Computed values

Within rev-vdW-DF2//r2SCAN+rVV10, the reaction HfCl4 → HfCl3* + Cl* at a full inhibitor layer of bis(dimethylamino)dimethylsilane (bound by SiMe2(NMe2)2 → SiC6H17N2* + ½ H2; 1.9 per nm²) on bare Ru(0001) (1.57 nm² cell) (remark: not checked against measurements; the inhibitors move aside, over an unknown barrier) is found to have a reaction energy (from the separated reactants to the adsorbed products) of -1.10 eV.
Within r2SCAN+rVV10//rev-vdW-DF2, the reaction CH₂CH* + O* → C₂H₂* + OH* on the Mo(111) surface (remark: not checked against measurements) is found to have a reaction energy (each species adsorbed separately) of -0.28 eV.